PBEsol on r2SCAN+rVV10 geometries predicts that a t-ZrO$_{2}$ (100) slab in vacuum (P42/nmc, 8 cation layers) (Miller indices referred to a 3.6 × 3.6 × 5.2 Å cell, 3 HF adsorbed per 37 Å² surface cell on each side) (remark: not checked against measurements; it may have no barrier to the lower form; sensitive to the arrangement of H; only metastable) has a magnitude of the vacuum potential step across the slab of 0.26 eV. HSE06 on r2SCAN+rVV10 geometries gives an isolated slab with 6 metal-atom layers built from bulk ferroelectric Pca21 HfO$_{2}$ in the (100) orientation (polar axis [001], NH$_{3}$-covered surfaces (2 NH$_{3}$/25 Å² each)) (remark: not checked against measurements; it may have no barrier to the lower form; sensitive to the arrangement of H; only metastable) a magnitude of the vacuum potential step across the slab of 0.00 eV and a Δ(E$_{vac}$ − E$_{VBM}$) relative to the bare film (bulk VBM, mean of the two faces) of -3.39 eV.